Within r2SCAN, the (011) face of RhIrSi2 in #11 (slab: large) is found to have a r2SCAN E_ad(H2O) of -0.70 eV, a r2SCAN E_ad(NH3) of -1.16 eV and an adsorption energy of H2O relative to that of NH3 at the r²SCAN level of 0.46 eV. The (201) face of MoAg55Al8 in #123 (slab: large) was studied in r2SCAN, where its r2SCAN E_ad(H2O) equals -0.55 eV, its r2SCAN E_ad(NH3) equals -0.99 eV and its adsorption energy of H2O relative to that of NH3 at the r²SCAN level equals 0.44 eV. Within r2SCAN, the (0001) face of Ti2MoReRh2C3 in #160 is found to have a r2SCAN E_ad(H2O) of -0.59 eV, a r2SCAN E_ad(NH3) of -1.12 eV and an adsorption energy of H2O relative to that of NH3 at the r²SCAN level of 0.52 eV. The (112) face of ScRh2Sn in #139 was studied in r2SCAN, where its r2SCAN E_ad(H2O) equals -0.94 eV, its r2SCAN E_ad(NH3) equals -1.10 eV and its adsorption energy of H2O relative to that of NH3 at the r²SCAN level equals 0.17 eV. Within r2SCAN, the (0001) face of Pd2Pt2Cu in #164 (slab: large) is found to have a r2SCAN E_ad(H2O) of -0.35 eV. The (001) face of Co6Pt18BP3 in #123 was studied in r2SCAN, where its r2SCAN E_ad(H2O) equals -0.60 eV, its r2SCAN E_ad(NH3) equals -1.37 eV and its adsorption energy of H2O relative to that of NH3 at the r²SCAN level equals 0.76 eV. Within r2SCAN, the (001) face of Ni23Pt19 in #65 (slab: large) is found to have a r2SCAN E_ad(H2O) of -0.48 eV. Within r2SCAN, the (001) face of TaW2Os in #129 (slab: large) is found to have a r2SCAN E_ad(H2O) of -0.78 eV, a r2SCAN E_ad(NH3) of -1.27 eV and an adsorption energy of H2O relative to that of NH3 at the r²SCAN level of 0.49 eV. The (0001) face of WRe2Ni9 in #194 (slab: large) was studied in r2SCAN, where its r2SCAN E_ad(H2O) equals -0.81 eV, its r2SCAN E_ad(NH3) equals -1.40 eV and its adsorption energy of H2O relative to that of NH3 at the r²SCAN level equals 0.59 eV.